DFT results

Within r2SCAN on HSE06 geometries, substitutional Os on the Al site in wurtzite AlN (charge 0, spin 1/2, about Cs symmetry, nucleus: N with 3 Al at 1.86 to 1.88 Å and 1 Os at 2.00 Å, 2.0 Å from the atom with the most spin) (remark: in a test radical the isotropic part was over 25% off the all-electron value) is found to have an isotropic hyperfine parameter A_iso of ¹⁴N of 4.09 MHz and a ¹⁴N anisotropic hyperfine constant b (A∥ = a + 2b) of 3.61 MHz.